Computed values

HSE06 + transition-state theory with a kT/h prefactor run on O vacancy near the SiO2/Si0.75Ge0.25(001) interface, with Si0.75Ge0.25 strained to Si, 2.0 Å into the amorphous SiO2 from interface 1, total charge 0, reaction: Si-Si + H2 → Si-H + H-Si (remark: one path at one site in one model; may include a change elsewhere in the stack; not checked against measurements) finished: common logarithm of the zero-point-corrected back-reaction rate in s⁻¹ at 125 °C = -17.1, common logarithm of the zero-point-corrected back-reaction rate in s⁻¹ at 400 °C = -4.6
r2SCAN+rVV10 run on PH3 on F-functionalized α-cristobalite SiO2(101) (4.9 F per nm²), coverage 0.61 per nm², intact finished: sum of the net atomic Bader charges over the adsorbate = 0.03 e, vacuum energy level shift on adsorption = -0.17 eV
transition-state theory on optB88-vdW//r2SCAN+rVV10 run on hydroxylated m-ZrO2(-111) slab carrying 4.5 bridging OH per nm², reaction O-H* + Ru(EtCp)2 → O-Ru(EtCp)* + EtCpH (Ru(EtCp)2 = bis(ethylcyclopentadienyl)ruthenium) at a full inhibitor layer of ethanol (bound by EtOH + OH* → C2H5O* + H2O; 4.5 per nm²), less one molecule per cell,, 1.33 nm² cell, gas at 10 Pa (remark: not checked against measurements; with estimated vibrations) finished: log10 of the net rate per site in s⁻¹ at 150 °C, ignoring competing reactions = -16.6, log10 of the net rate per site in s⁻¹ at 250 °C, ignoring competing reactions = -13.5, log10 of the net rate per site in s⁻¹ at 350 °C, ignoring competing reactions = -11.6
HSE06 on r2SCAN+rVV10 geometries run on polar orthorhombic (Pca21) Hf0.5Zr0.5O2 with Lu on 12.5% of the cation sites and compensating vacancies on 3.12% of the O sites, stress-free, one quasi-random Hf14Zr14Lu4O62 cell (remark: not checked against measurements) finished: calculated E_gap (counting any defect levels) = 5.33 eV
r2SCAN on r2SCAN+rVV10 geometries run on (2×2)-O/Ru(0001) (0.25 ML, hcp hollow), surface Ru atom (bonded to 9 Ru, and to P of the adsorbate; 1.2 Å below the adsorbate-free surface's top heavy atom; one of 2 alike) beside reacted PCl3 (split into ClP (on O and Ru) and 2 × Cl (on Ru)), coverage 0.99 per nm² (remark: other products may be lower) finished: initial-state Bader charge of Ru (no core hole) = -0.03 e, final-state Bader charge of Ru, including the core-hole charge = -0.34 e, range of initial-state Ru 3d5/2 core-level shifts among like atoms (max − min) = 0.05 eV
HSE06 run on beta-Ga2O3, Ga vacancy defect, on the Ga site with 4 O neighbours at a mean 1.84 Å, net spin 2 μB at charge +1 and 1 μB at charge 0 (remark: the same atoms are lower as another defect; one charge is never the lowest (negative U); such values missed their lab check) finished: emission FWHM at 0 K for electron capture in charge state +1 = 0.54 eV
G₀W₀@r2SCAN + r2SCAN relaxation energies run on bixbyite Sc2O3, Sc-site Ge, on the 8a site with 6 O neighbours at a mean 2.12 Å (remark: the host's gap may be too narrow; not converged with the cell's size; not checked against measurements) finished: charge-state transition level (+1/−1) referenced to the VBM = 4.57 eV
r2SCAN on HSE06 geometries run on 4H-SiC [P6_3mc, #186], complex formed by the H interstitial and antisite Si on the C sublattice, 4H polytype, charge 0, spin 1/2, on the hexagonal site of C, about Cs symmetry, nucleus: H with 2 Si at 1.66 to 1.84 Å, part of the defect and with the most spin (remark: this charge is never the stable one) finished: A_iso(¹H) = 509 MHz, ¹H anisotropic hyperfine constant b (A∥ = a + 2b) = 3.30 MHz, atomic spin population (Voronoi partitioning) = 0.252 electrons
HSE06 run on C [Fd-3m], interstitial C, charge -1, spin 1/2, about C2v symmetry, nucleus: C with 4 C at 1.50 to 1.55 Å, 3.53 Å from the atom with the most spin, mean of 4 alike finished: smallest-magnitude principal value of the ¹³C hyperfine tensor = 10.7 MHz, ¹³C hyperfine tensor eigenvalue with the second-largest absolute value = 10.9 MHz, A(¹³C) principal value (largest in magnitude) = 14.5 MHz, core-polarization contribution to the ¹³C isotropic hyperfine coupling constant = -0.76 MHz
optB88-vdW//rev-vdW-DF2 run on CH3NCH on the (111) surface of iridium (remark: the same calculation in rev-vdW-DF2 missed its lab check) finished: formation energy w.r.t. CH4(g) + NH3(g) + H2(g) = 1.35 eV
transition-state theory on r2SCAN+rVV10 run on bare Cu(111), reaction C5H7O2* + NH3 → Hacac + NH2* at a full inhibitor layer of acetylacetone (enol) (bound by Hacac → C5H7O2* + ½ H2; 2.7 per nm²), 1.48 nm² cell, gas at 10 Pa (remark: this method missed its lab check on layers' densities and losses; includes a rearrangement of the surface; other bonds change too) finished: Arrhenius activation energy E_a with the adsorbed state as initial state, T = 250 °C = 0.86 eV, base-10 logarithm of the Arrhenius A factor for reaction from the adsorbed precursor state in s⁻¹ at 250 °C = 13.1, log10 of the forward rate constant from the adsorbed state (s⁻¹) at 250 °C = 4.7
ωB97M-V//ωB97X-D3(BJ) run on gas-phase dissociative ionization e⁻ + HfCl3(StBu) → HfCl2(StBu) + Cl⁺ + 2 e⁻ (remark: not checked against measurements) finished: thermochemical threshold E_th(0 K) = 18.30 eV
rev-vdW-DF2 on r2SCAN+rVV10 geometries run on OSG network (SiCOH) of composition Si30C10O55H30 with a third as many CH3 groups as silicon atoms, one triplet O2 molecule, at one cell's bottleneck, centred 1.66 Å from the nearest atom of the undisturbed glass, closest contact O to H 2.32 Å (remark: not checked against measurements; the glass is a bond-switching model; the search can miss sites where the gas takes an electron or reacts; what the saddle joins is unconfirmed; the top is approximate, as no saddle converged) finished: energy barrier for permeation from the gas phase to the highest saddle point on the most favourable path through the glass = 0.36 eV, E_a for diffusion (highest transition state on the easiest route through the glass vs. the most stable site) = 0.57 eV
transition-state theory on optB88-vdW//r2SCAN+rVV10 (no better than guessing on published processes) run on bare Ru(0001) as against amorphous SiO2 with 4.1 × 10¹⁴ OH/cm², initial uptake of bis(cyclopentadienyl)ruthenium after the inhibitor butylphosphonic acid (100 Pa; a full layer wherever it stays), precursor at 10 Pa (remark: r2SCAN+rVV10 missed its lab check on sticking probabilities; first steps on ideal surfaces, not a film's selectivity; one patch of a glass that a learned potential made; the slab has a lower form; this approach missed its lab check on selectivity; uptake on Ru(0001) is rough) finished: orders of magnitude by which uptake on Ru(0001) is faster than on SiO2 at 150 °C = -31.9, orders of magnitude by which uptake on Ru(0001) is faster than on SiO2 at 250 °C = -25.7
harmonic transition-state theory on rev-vdW-DF2 run on reaction H2* + I* → HI* + H* on Si-terminated TiSi(210) (axes b < c < a) (remark: this method missed its lab check on barriers) finished: log10 of the forward rate constant in s⁻¹ at 200 °C, per site at unit coverages = -1.0, log10 of the forward rate constant in s⁻¹ at 300 °C, per site at unit coverages = 1.3, log10 of the forward rate constant in s⁻¹ at 400 °C, per site at unit coverages = 3.0, log10 of the reverse rate coefficient in s⁻¹ per surface site at 300 °C, for unit coverages of the reacting species = 10.2
r2SCAN run on N_O in amorphous In-Ga-Zn-O (In:Ga:Zn = 3:1:1), at an O site originally bonded to Zn at 2.00 Å, Zn at 2.06 Å, In at 2.12 Å, In at 2.21 Å, Fermi level at the conduction band minimum, against ½N2 and ½O2 (remark: a learned potential made the glass; not checked against measurements, and a related check on crystals missed; one site in one model) finished: formation energy at charge +1 = 5.16 eV, formation energy at charge -1 = 4.38 eV
HSE06 on r2SCAN geometries run on amorphous ternary oxide containing gallium and zinc in a mole ratio of 1 to 5, O atom (bonded to 4 Zn; 3.31 Å from the defect) at an O vacancy holding two H (charge +2; as one H on metal and a hydroxyl; the missing O was bonded to 4 Zn; nearest metals Zn at 2.1 Å, Zn at 2.2 Å, Zn at 2.3 Å, Zn at 2.8 Å and Zn at 3.7 Å) (remark: such values missed their lab check; a learned potential made the glass) finished: C_Q (e²qQ/h) of ¹⁷O = 1.94 MHz
transition-state theory on RPBE//r2SCAN+rVV10 run on Si(001)-(2×1) with SB steps having rebonded edges and H passivation away from the reaction site, reaction GeH3* + H* → GeH2* + H2(g) (elimination from an adsorbed fragment; the group's H leaves with the other site's H, and its Ge atom bonds to that site) at two neighbouring rebonded atoms at a step's foot (Si-GeH3 and Si-H), 4.73 nm² cell (remark: not checked against measurements) finished: log k (base 10, s⁻¹), 400 °C = -6.3, log k (base 10, s⁻¹), 600 °C = -1.8, log k (base 10, s⁻¹), 800 °C = 1.0, log k (base 10, s⁻¹), 1000 °C = 2.9
PBEsol run on monoclinic (P21/c) HfO2 with Al on 12.5% of the cation sites and compensating vacancies on 3.12% of the O sites, with the dopants clustered on neighbouring sites, stress-free, Hf28Al4O62 cell finished: mean static relative permittivity at constant strain = 17.4, ε_min^S (static, smallest principal value) = 15.2, intermediate principal static dielectric constant (strain-clamped) = 17.2, maximum principal static dielectric constant, strain-clamped = 19.9
PBEsol ΔSCF on r2SCAN+rVV10 geometries run on (0001) face of beta-Si3N4 bearing 6.0 NH2 and 6.0 NH species per square nanometre, Si atom (bonded to 2 H and 2 I, and to N of the surface) of intact adsorbed SiH2I2, coverage 0.67 per nm² (remark: its lab check passed, but had no case like this) finished: Si 2p3/2 core-level binding energy (CLBE, from the surface's pre-adsorption vacuum level, aligned to one measured peak) = 105.11 eV, Si 2p3/2 binding energy shift relative to the substrate peak = 0.56 eV
LAK on r2SCAN geometries run on amorphous In-Zn oxide (In:Zn = 1:5), Zn atom (bonded to 4 O; 3.49 Å from the defect) at an O vacancy holding one H (charge -1; as H on metal; the missing O was bonded to 1 In and 3 Zn; nearest metals Zn at 1.8 Å, Zn at 2.2 Å, In at 2.3 Å, Zn at 2.5 Å and Zn at 3.1 Å) (remark: such values missed their lab check; a learned potential made the glass; it may ionize in a larger cell; metals trap two of the electrons, and in HSE06 such forms are almost never as stable as charge +1) finished: C_Q(⁶⁷Zn) = -19.9 MHz
TASK on r2SCAN+rVV10 geometries run on a shorted capacitor of polar (Pca21) Hf0.5Zr0.5O2 (001) between Ti-ended TiN(111) electrodes, 8 cation planes thick, ordered alloy, rock-salt TiN strained to fit the film, abrupt single-domain model, polarization counted from cubic fluorite, with 1/2 N added for each outermost cation at its top interface, polarized toward the top interface (remark: the same calculation in HSE06 missed its lab check; a band edge is near the Fermi level in r2SCAN+rVV10, so carriers may spill into the film) finished: Φ_n (P pointing away from the interface) = 1.03 eV, conduction-band offset from the electrode Fermi level (P toward the interface) = 0.27 eV, E_F − E_V at the interface that the polarisation points away from = 4.28 eV, hole barrier height for polarization directed toward the interface = 5.04 eV
r2SCAN run on MgO [Fm-3m, #225], cleavage along the (211) plane, cut between atomic planes 0.86 Å apart, with Mg and O outermost on both sides finished: cleavage stress σ at an opening of 1.05 Å (unrelaxed) = 45.1 GPa, cleavage stress σ at an opening of 1.4 Å (unrelaxed) = 36.5 GPa, cleavage stress σ at an opening of 1.9 Å (unrelaxed) = 24.0 GPa, cleavage stress σ at an opening of 2.6 Å (unrelaxed) = 8.36 GPa, cleavage stress σ at an opening of 3.6 Å (unrelaxed) = 1.92 GPa
scalar-relativistic r2SCAN run on isolated neutral Fe–Sb diatomic system, lowest electronic state found finished: HOMO eigenvalue at an interatomic distance of 2.2 Å = -4.89 eV